Calculated properties

gas-phase ion-pair formation e⁻ + PCl2(OSiMe3) → PCl2⁻ + OSiMe3⁺ (rearranged) + e⁻ / ωB97M-V//ωB97X-D3(BJ) (remark: not checked against measurements) / thermochemical threshold energy at 0 K: 8.79 eV
polar orthorhombic (Pca2_1) ZrO$_{2}$, Ca on 3.12% of cation sites, compensating O vacancies on 1.56% of O sites, uncompensated O vacancies on 3.12% of O sites, σ = 0, Zr$_{31}$CaO$_{61}$ SQS (one configuration), monodomain, direction 1 = longest axis, direction 3 = +P defined from the fluorite structure / HSE06 (remark: not checked against measurements) / piezoelectric constant e33: -1.38 C/m² / piezoelectric constant e31: -1.28 C/m² / piezoelectric constant e32: -1.49 C/m² / piezoelectric constant e15: -0.19 C/m² / piezoelectric constant e24: 0.62 C/m²
amorphous In-Ga oxide (In:Ga = 1:2), O atom (bonded to 1 In and 2 Ga; 3.30 Å from the defect) at interstitial H (charge -1; as a hydroxyl; nearest metals Ga at 2.3 Å, Ga at 2.6 Å, Ga at 2.7 Å, In at 2.8 Å and Ga at 3.1 Å) / r2SCAN (remark: not checked against measurements; a learned potential made the glass; metals trap two of the electrons, and in HSE06 such forms are almost never as stable as charge +1; includes a lasting rearrangement of the glass; without the cell's charged background, about 0.2 eV higher per unit of positive charge; with the core hole its sign may differ) / initial-state O 1s binding-energy shift (relative to its element's mean in the defect-free film): 0.44 eV / initial-state O 1s binding-energy shift (relative to the same atom without the defect): 0.53 eV
gaseous AsH2(OH), name: hydroxyarsine / r2SCAN-D4//ωB97X-D3(BJ) (remark: not checked against measurements) / vertical ionization energy: 10.38 eV / adiabatic ionization energy: 9.33 eV
gaseous Mo(C4H6)(CO)2⁺, doublet, cation of: (butadiene)dicarbonylmolybdenum / ωB97X-D3(BJ) (remark: a ground state's spin is unsure) / zero-point energy: 2.857 eV
the reaction CH3F* → CH3* + F* on Si-terminated tetragonal WSi2(112) / harmonic transition-state theory on rev-vdW-DF2 (remark: this method missed its lab check on barriers) / log10 of the forward rate constant in s⁻¹ (200 °C): 7.6 / log10 of the forward rate constant in s⁻¹ (300 °C): 8.4 / log10 of the forward rate constant in s⁻¹ (400 °C): 8.9 / log10 of the backward rate constant in s⁻¹ (300 °C, per site at unit coverages): -17.3 / log10 of the reaction probability per collision from the gas (300 °C): -3.9
trigonal tellurium, point defect $\mathrm{Mo_{i}}$ / r2SCAN+rVV10 (remark: this charge state isn't settled) / distance from the Mo atom to its nearest neighbour, Te (charge +1): 2.64 Å / distance from the Mo atom to its nearest neighbour, Te (charge 0): 2.65 Å
bare Mo(110), MoCl5 adsorbed on a full inhibitor layer of acetic acid (bound by AcOH → C2H3O* + O* + ½ H2; 3.9 per nm²), 1.54 nm² cell / r2SCAN+rVV10 / shortest distance from the molecule's Mo to an inhibitor's O: 2.19 Å / shortest distance from the molecule's Cl to the surface's Mo: 2.52 Å / height of the precursor's Mo above the undisturbed layer's top heavy atom: 0.3 Å / net Bader charge of the adsorbed molecule: -0.99 e